Simulation summary

Hf4P2SeS3Cl2, sheet by DFT (PBE) (remark: doubtful) -> conduction band minimum below the vacuum level 5.12 eV
Li$_2$MgO$_4$Zr (100) in I$\bar{4}$m2, 6.3 Å film by r2SCAN+D3(BJ)-ATM -> conduction band minimum below the vacuum level 1.89 eV
rutile O$_2$Ti (001) in P4$_2$/mnm, 7.3 Å film by DFT (PBEsol) -> conduction band minimum below the vacuum level 4.00 eV; vs experiment: O2Ti (rutile, P42/mnm): electron affinity 3.9 eV (approximate)
Cl$_6$CsPtRb (110) in F$\bar{4}$3m, 7.4 Å film by HSE06@PBE -> conduction band minimum below the vacuum level 4.32 eV